According to r2SCAN+rVV10, the reaction N2H4 → NHNH2* + H* (dissociative adsorption) on bare Si(100), with buckled dimers (p(2×2)) (periodic cell with a 1.18 nm² cross section) (remark: not checked against measurements) has a pre-reaction adsorption energy (negative = energetically favorable) of -1.88 eV, a relative energy of the product (non-interacting reactants taken as zero) of -2.24 eV and a reaction energy (from the separated reactants to the product, at the best site found) of -2.78 eV.
At the HSE06-D3(BJ)//r2SCAN+rVV10 level, the reaction O-H* + SiPh(OMe)3 → O-SiPh(OMe)2* + MeOH (first ligand exchange) on low-cristobalite SiO$_2$(101) with 4.9 single silanol groups per square nanometre (1.63 nm² slab cell) (remark: not checked against measurements) shows a ΔE$_{ads}$ before reaction (negative if bound) of -1.26 eV, a ΔE$_{rxn}$ from the separated reactants to the separated products of -0.78 eV, a reaction energy from separated reactants to separated products, best site found of -1.06 eV, an E(adsorbed products) − E(separated reactants), before desorption of -1.19 eV and an E$_{des}$ of the gaseous product of 0.41 eV.